## orthorhombic PtSnTe(100) slab (space group Pca2₁), slab thickness = 6.5 Å
HSEsol results
remark: doubtful
E_vac − E_CBM: 4.34 eV

## Li2Ba2ZrS5 (space group C2/m), Pt substituting for Li, 1 in 6
r²SCAN results
energy of substitution: 3.23 eV

## monoclinic SnSbTe₃ (space group P2₁/m), antimony-site phosphorus, substituted fraction x = 1/8
rVV10 results
energy of substitution: 0.72 eV

## orthorhombic YPdGe₂ (space group Cmcm)
SevenNet-l3i5 (machine-learned potential) results
remark: without LO-TO splitting
highest phonon wavenumber at q = 0 (without LO–TO splitting): 244 1/cm

## tetragonal ordered GaAs₀.₂₅Sb₀.₇₅ (space group P4̄m2), neutral arsenic self-interstitial, 32 atoms per supercell
r²SCAN results
displacement d_max of the most displaced host atom: 1.181 Å

## monoclinic La₆SiP₂S₃ (space group C2/m), neutral phosphorus-site vacancy, 36-atom host supercell, chemical potentials taken from the elemental phases
PET-MAD-S 1.6 (machine-learned potential) results
energy of formation: 4.36 eV

## trigonal ordered AlP₀.₅As₀.₂₅Sb₀.₂₅(112̄0) slab (space group P3m1), slab thickness = 4.0 Å
HSE06 results
IP: 6.06 eV

## MgSnSi₂O₆, 2D sheet
r²SCAN results
remark: doubtful
IP: 4.80 eV

## rhombohedral Ti₂GaC(112̄0) slab (space group R3m), slab thickness = 4.6 Å
r²SCAN results
DOS within ~0.2 eV of EF: 0.797 states/eV per atom

## trigonal AuAg₈In₃ (space group P3m1), neutral indium-on-gold antisite, 48-atom host supercell, chemical potentials taken from the elemental phases
r²SCAN+D3(BJ) results
energy of formation: -0.32 eV

## orthorhombic Ba₂SrPd(010) slab (space group Immm), slab thickness = 12.1 Å
rev-vdW-DF2 results
workfunction: 2.31 eV

## trigonal Cd₆S₂Se₃Te(101̄0) slab (space group P31m), slab thickness = 19.3 Å
r²SCAN results
theoretical min. direct gap: 1.627 eV

## orthorhombic CoNi₂ (space group Immm)
HSE06 results
DOS within ~0.2 eV of EF: 0.321 states/eV per atom
electron spin polarization in an energy window around EF: -36.60 %
largest local spin magnetic moment μ_spin: 2.161 μ_B

## tetragonal NbCo₃Al₂ (space group P4/mmm)
r²SCAN results
unit-cell parameter a: 2.782 Å
unit-cell parameter c: 9.401 Å
ρ_calc: 7.387 g/cm^3
average nearest-neighbour interatomic distance: 2.475 Å
shortest nearest-neighbor distance: 2.431 Å

## monoclinic ordered Ga₀.₂₅Al₀.₇₅As₀.₆₂₅Sb₀.₃₇₅ (space group Cm)
HSEsol results
theoretical maximum bandgap in the neighbourhood of the Fermi energy: 1.188 eV
theoretical energy gap between occupied and unoccupied states: 1.188 eV

## L12 CrPt₃(311) slab (space group Pm3̄m), slab thickness = 4.7 Å
PBEsol results
magnetization M: 0.60 μB per atom

## tetragonal Ca₂Zn₄AlGe₃ (space group P4̄m2), zinc-site cadmium (site 3 of 3), substituted fraction x = 1/16
HISS results
DOS within ~0.4 eV of EF: 0.149 states/eV per atom

## LaHfSbO6 (space group P312), (11-20) surface, 5.4 Å film
HSE06 results
surface energy per unit area: 1.18 J/m²

## Sr2GeNAs (space group P21/m), (010) surface, 7.9 Å film
PBEsol results
surface energy per unit area: 0.55 J/m²

## orthorhombic TiCoP(001) slab (space group Pnma), slab thickness = 13.5 Å
PBEsol results
surface energy per unit area: 3.01 J/m²

## PbSnS3 (space group Pnma), (010) surface, 3.9 Å film
HISS results
theoretical min. direct gap: 3.587 eV
experiment: bulk PbSnS3 (orthorhombic, Pnma): band gap 1.05 eV

## orthorhombic Ta₄RuRh₃Ga₂Al₂ (space group Imm2)
r²SCAN results
ρ_calc: 12.15 g/cm^3
average nearest-neighbour interatomic distance: 2.586 Å
unit-cell parameter a: 4.440 Å
lattice parameter b: 10.61 Å
unit-cell parameter c: 7.696 Å
average distance between Rh and its 11 nearest neighbours: 2.758 Å

## Fe₃CoNi, (112̄0)-oriented film, ca. 7 Å thick, outermost iron exchanged for manganese
WC results
DOS within ~0.2 eV of EF: 0.942 states/eV per atom
electron spin polarization in an energy window around EF: -57.17 %
largest local spin magnetic moment μ_spin: 3.937 μ_B

## tetragonal Zr₂AgAl (space group I4/mmm)
PBEsol results
remark: without LO-TO splitting
highest phonon wavenumber at q = 0 (without LO–TO splitting): 300 1/cm